Li1 O4 P1 Ra1 (space group P31c, trigonal) by r²SCAN → calculated VBM–CBM gap 4.96 eV